DFT results

At the MACE-MPA-0 (machine-learned potential) level, HfTa$_{3}$C$_{2}$ (hafnium tantalum carbide) (P$\bar{3}$m1, No. 164) shows a B$_{0}$ of 216 GPa.
According to PBEsol, WHfSi$_{2}$C$_{4}$(11$\bar{2}$0) surface (P3m1, No. 156) (4.8 Å thick film) has a workfunction of 4.1 eV.
At the SevenNet-0 (machine-learned potential) level, tungsten substituting for niobium in Heusler AlCo$_{2}$Nb (Fm$\bar{3}$m, No. 225) (1 of 8 replaced) shows an energy of substitution of 1.1 eV.
According to r2SCAN+SOC, the (110) surface of SrMg$_{2}$Y intermetallic (P4/mmm, No. 123) (8.4 Å thick film) has a specific surface energy of 0.7 J m⁻².